Calculated properties

When 3C-SiC (F-43m) (+0.75% biaxial strain in the (110) plane) is calculated with PBE, the E<sub>strain</sub> is 1.888 meV per atom and the mean in-plane stress σ<sub>∥</sub> (positive = tensile) is 3.994 GPa.